Simulation summary

BaCu(CO3)F2 (P63/m) by DFT-r2SCAN => electron density of states mass 11 m_e, effective density of conduction states at 300 K 9.7e+20 per cm³, distance to the next conduction band of its spin 0.00 eV, distance to the conduction bottom of the other spin 3.85 eV, hole mass 2.7 m_e, hole density of states mass 7.5 m_e
Cs2I8TlU (P-1, no. 2) by r²SCAN+U => sizes of spin moments (with spin-orbit coupling, U) 1.48 μB
cubic rubidium hexaiodotellurate(IV) by r²SCAN+rVV10 => field gradient Vzz (Rb) 0.00 ×10²¹ V/m², field gradient Vzz (Te) 0.00 ×10²¹ V/m², field gradient Vzz (I) 59.5 ×10²¹ V/m², field gradient's asymmetry (I) 0.00, quadrupole coupling size (I) 989 MHz, highest NQR line (I) 297 MHz
CuPZr (P-6m2, no. 187) by DFT-HSE06 => calculated band gap 0.00 eV
AlB2-type ScB2 (P6/mmm) by DFT-r2SCAN => unscreened plasma energy of free electrons 5.57 eV, least unscreened plasma energy over polarisations 5.32 eV, lowest plasmon 1.40 eV, interband onset 1.24 eV, width of clear window above plasmon 0.00 eV, sunlight absorbed by an opaque piece 50 %
O7TiV2 (Pa-3, no. 205) by DFT-r2SCAN => r2SCAN gap without the coupling 2.40 eV
ordered Cd0.75Zn0.25Br2 (R-3m, no. 166) by r²SCAN+rVV10 => energy of formation -1.02 eV per atom
CuPd2Pt2 (Immm, no. 71) by DFT-r2SCAN => shear modulus 58.2 GPa, Young's modulus 160 GPa, Poisson ratio 0.37, density 15.3 g/cm³, hydrostatic bulk modulus 212 GPa, universal anisotropy index 0.90
CuF6Os (P-1, no. 2) by r²SCAN+U => largest spin moment within a sphere 1.05 μB
CaGe2Ni4Yb (P-6m2, no. 187) by DFT-r2SCAN => electrons per atom (filled shells, Yb 5d) 1.8, band centre from the Fermi level (filled shells, Yb 5d) -3.61 eV, electrons per atom (filled shells, Yb 4f) 13.7, band centre from the Fermi level (filled shells, Yb 4f) -0.26 eV, electrons per atom (filled shells, Ni 3d) 8.9, band centre from the Fermi level (filled shells, Ni 3d) -1.94 eV
PPd5Tl (P4/mmm, no. 123) by DFT-r2SCAN => nearest neighbours (Pd–P) 2.42 Å, nearest neighbours (Pd–Tl) 2.80 Å
C36H34N2 (P-1, no. 2) by r²SCAN+rVV10 => field gradient Vzz (N) -8.08 ×10²¹ V/m², field gradient's asymmetry (N) 0.03, quadrupole coupling size (N) 3.99 MHz, highest NQR line (N) 3.03 MHz